[TASK] oxygen vacancy (V_O) close to the interface between amorphous La2O3 and amorphous HfO2, 5.7 Å from interface 1 in a-La2O3, coordinated by 4 La (remark: one site in one model; the glass itself may hold the carrier; includes a wider rearrangement of the stack; not converged with the cell's size; the same calculation in HSE06 missed its lab check): (-1/-2) charge transition level above the VBM of amorphous La2O3 = 4.34 eV